Computed values

Gd1 O1 Sn1 in P4/nmm, no. 129 by r2SCAN meta-GGA -> volume per atom 21 Å³ per atom
K2 O12 P4 Sr1 (100) surface in I-4, no. 82, terminated by O over half a plane of O, P, 3 O, P and O, from the bulk band edges by HSE06 hybrid DFT -> ionization energy 10.4 eV